Calculated properties

| Compound | Symmetry | Case | Method | Defect formation energy [eV] |
|---|---|---|---|---|
| orthorhombic Y3GaSi3 | Imm2 | neutral Ga antisite on the Si site (3-fold site), 35-atom supercell, referenced to the pure elements | r2SCAN | -0.16 |